First-principles data

Crystal, Case, Method, Remark, Result
porous organosilicate glass (SiCOH) with two methyl groups to three Si (modelled as Si27C18O45H54), "one Cl2 molecule, at one cell's bottleneck, centred 2.9 Å from the nearest atom of the undisturbed glass, closest contact Cl to H 3.04 Å", transition-state theory on r2SCAN+rVV10, "not checked against measurements; the glass is a bond-switching model; for the intact gas, which may also react with the glass; what the saddle joins is unconfirmed; one of the path's saddles is unconfirmed, so the barrier may be too low; the top is approximate, as no saddle converged; uncertain by an order of magnitude or more; a real film may be far more permeable", "log10 of the permeability in mol/(m s Pa) (that cell's, dilute gas, 200 °C) -11.5; log10 of the permeability in mol/(m s Pa) (that cell's, dilute gas, 400 °C) -12.1"
PSG with a 1:8 P:Si atomic ratio (modeled as Si32P4O74), one He atom, transition-state theory on r2SCAN+rVV10, not checked against measurements; the glass is a bond-switching model; uncertain by an order of magnitude or more; a real film may be far more permeable, "log10 of the permeability in mol/(m s Pa) (dilute gas, 25 °C, median over 5 cells) -16.9; log10 of the permeability in mol/(m s Pa) (dilute gas, 200 °C, median over 5 cells) -15.5; log10 of the permeability in mol/(m s Pa) (dilute gas, 400 °C, median over 5 cells) -14.8; log10 of the permeability in mol/(m s Pa) (dilute gas, 900 °C, median over 5 cells) -14.0"
normal-density SiO2 continuous random network generated by bond switching, one Kr atom, transition-state theory on rev-vdW-DF2 on r2SCAN+rVV10 geometries, "the same calculation in r2SCAN+rVV10 missed its lab check on average over such films; the glass is a bond-switching model; uncertain by an order of magnitude or more; this model of silica is too open, and so too permeable", "log10 of the permeability in mol/(m s Pa) (dilute gas, 25 °C, median over 5 cells) -41.4; log10 of the permeability in mol/(m s Pa) (dilute gas, 200 °C, median over 5 cells) -31.4; log10 of the permeability in mol/(m s Pa) (dilute gas, 400 °C, median over 5 cells) -26.4; log10 of the permeability in mol/(m s Pa) (dilute gas, 900 °C, median over 5 cells) -21.3"
"hydrogenated amorphous silicon nitride (a-SiN:H, 20 at.% H, Si44N62H26 supercell)", "one NH3 molecule, bottleneck of one cell, ring = 6 Si + 6 N, d(bottleneck center–nearest atom) = 2.03 Å in the unperturbed host, guest–host d_min = 1.49 Å for H···N", transition-state theory on r2SCAN+rVV10, "not checked against measurements; the glass is a bond-switching model; may hold only below about 10^0 Pa; for the intact gas, which may also react with the glass; a lower path may be missing; uncertain by an order of magnitude or more; a real film may be far more permeable", "log10 of the permeability in mol/(m s Pa) (that cell's, dilute gas, 25 °C) -47.9"